DFT results

formula  symmetry  system  functional  remark  result  expt.
Ga2Al3As4Sb  Imm2  (010) surface, 6.1 Å film  HSE  -  EA 4.76 eV  -
Al1 Hf2 Ni4 Zn1  P-3m1, #164  point defect Pb_Al, 1 in 4  HSE  -  density of states within about 0.4 eV of the Fermi energy 0.458 states/eV per atom  -
LiNbO3-type ZnSnO3  -  point defect Ru_Zn, 1 in 8  r2SCAN+D3(BJ)-ATM  -  total magnetic moment per cell 0.073 Bohr magnetons; maximum spin magnetic moment on a single atom 0.056 Bohr magnetons  -
Co2Pd2Ni  I4mm  -  r²SCAN  -  volume per atom 12.5 Å³/atom  -
Al3 Hf2 Ti2  Cmmm, #65  point defect Va_Al (q = 0), 28-atom cell  r²SCAN  -  density of states within about 0.4 eV of the Fermi energy 0.617 states/eV per atom  -
Mg1 Pt7  Fm-3m, #225  point defect Cu_Pt (next to 12 Pt), 1 in 28  r2SCAN+SOC  -  density of states within about 0.4 eV of the Fermi energy 0.911 states/eV per atom  -
As3 In8 P1 Sb4  Pmm2, #25  point defect Si_In (site 8 of 8), 1 in 16  GGA-PBEsol  -  calculated energy of the lowest unoccupied state relative to the highest occupied state 0.000 eV  -
(010) Ge1 Si2 surface  P2_1/m, #11  7.8 Å film, hydrogen-capped  HISS  -  EA 3.06 eV  -
Ag3 Au2 Pd2  C2/m, #12  -  PET-MAD-S 1.6 (machine-learned potential)  -  formation enthalpy -0.08 eV per atom  -
Ge1 S2  I-42d, #122  point defect Ir_Ge, 1 in 10  HSE  doubtful: it includes the strain energy of another functional's geometry  substitutional energy 2.37 eV  -
SrHfO3  R-3c  neutral Hf-on-Sr antisite, 40-atom cell, from the pure elements  TM  doubtful: it includes the strain energy of another functional's geometry  ΔE_f 4.84 eV  -
B2 Co3 Sr1  P6/mmm, #191  point defect Va_Sr (q = 0), 36-atom cell, from the pure elements  r²SCAN  -  ΔE_f -0.34 eV  -
(11-20) Cu3 Ir1 surface  R-3m, #166  5.2 Å film  GGA-PBEsol  -  surface energy 2.36 J m⁻²  -
As11 Br1 W6  Cm, #8  -  HSE  -  density of states within about 0.4 eV of the Fermi energy 0.359 states/eV per atom  -
Ag2 Cu3 Pd2  Cm, #8  -  PET-OMat-S (machine-learned potential)  -  formation enthalpy -0.04 eV per atom  -
As5 P3 Zn4  P1, #1  -  mBJ  -  strong-absorption onset (α = 10 μm⁻¹) 2.418 eV; optical reflectance for 589 nm light 31.42 %; refractive index at a wavelength of 589 nm 3.551; imaginary refractive index (589 nm) 0.044; refractive index at a wavelength of 193 nm 1.875; imaginary refractive index (193 nm) 2.542  -
Ag3 Al4 Ba2 Ga1  C222, #21  point defect Sr_Ba, 1 in 6  PET-OMat-S (machine-learned potential)  -  substitutional energy -0.12 eV  -
Ag1 Au1 Mg1 Zr1  F-43m, #216  point defect Hf_Zr, 1 in 8  GGA-PBEsol  -  substitutional energy 0.21 eV  -
La2 S2 Sc1 Te2  I4/mmm, #139  -  r2SCAN+D3(BJ)-ATM  -  density of states within about 0.2 eV of the Fermi energy 0.623 states/eV per atom  -
C1 Mo1 N1 Ti1  P6_3mc, #186  point defect S_N, 1 in 8  PBEsol+DMFT  -  long-time d-shell moment in the paramagnet (maximum over sites) 0.233 Bohr magnetons; max. instantaneous d moment 1.735 Bohr magnetons  -
Au1 In4 La12 Pd1  P-62m, #189  -  MACE-MPA-0 (machine-learned potential)  -  C44 18.54 GPa; highest zone-center phonon frequency of the computed cell 119.9 1/cm; Hill-averaged Poisson ratio 0.285; longitudinal wave speed c_L in a polycrystal 2.643 km s⁻¹; speed of sound (shear waves, polycrystal) 1.450 km s⁻¹; Debye temperature (elastic) 151.6 K  -
Bi2Te3-type In2Te3  R-3m  -  GGA-PBEsol  -  density of states within about 0.4 eV of the Fermi energy 0.380 states/eV per atom  -
NaVO2F2  P21  Ti substituting for V, 1 in 4  r²SCAN  -  total magnetic moment per cell 1 Bohr magnetons; maximum spin magnetic moment on a single atom 0.790 Bohr magnetons  -
Hf1 S3 Se3 Sn2  -  point defect Sn_S (q = 0) (next to 3 Sn) in a sheet, 27-atom cell  r²SCAN  -  geometric thickness (center to center of the outermost atoms) 4.004 angstrom; average outward relaxation of the first-neighbor shell around the defect 0.171 angstrom; greatest distance moved by any host atom 0.574 angstrom  -
Ba1 Ge2 Sr1  Pmc2_1, #26  -  GGA-PBEsol  -  density of states within about 0.2 eV of the Fermi energy 0.334 states/eV per atom; Voigt–Reuss–Hill shear modulus 26.39 GPa; isotropic Young's modulus in the Voigt–Reuss–Hill (VRH) scheme 64.65 GPa; Hill-averaged Poisson ratio 0.225; longitudinal wave speed c_L in a polycrystal 3.784 km s⁻¹; speed of sound (shear waves, polycrystal) 2.255 km s⁻¹  -
(10-10) Ag3 Au2 Y3 surface  P-62m, #189  6.4 Å film  WC  -  density of states within about 0.2 eV of the Fermi energy 0.730 states/eV per atom  -
(100) Ag1 Mg1 Sr6 surface  I4/mmm, #139  5.7 Å film  BLYP  doubtful  density of states within about 0.2 eV of the Fermi energy 0.809 states/eV per atom  -
Bi1 Cs2 I6 In1  R3, #146  -  LDA  doubtful  volume per atom 44.8 Å³/atom  -
LN-type ZnTiO3  -  point defect Ru_Zn, 1 in 8  evGW0@r2SCAN  -  calculated maximum gap around the Fermi energy 3.050 eV; calculated energy of the lowest unoccupied state relative to the highest occupied state 3.050 eV  undoped ZnTiO3 (R-3): band gap 3.06 eV
Ag1 Ca2 In1 Se4  I-42m, #121  -  N12  -  bulk modulus B_0 39 GPa  -
rocksalt ZnO  -  point defect Va_O (q = 0), 32-atom cell, Zn-rich  optB88-vdW  doubtful: it includes the strain energy of another functional's geometry  ΔE_f 1.38 eV  -
Hf1 Ni2 Si6 Ti1 Zr2  Cm, #8  -  HSE  doubtful: it includes the strain energy of another functional's geometry  formation enthalpy -0.47 eV per atom  -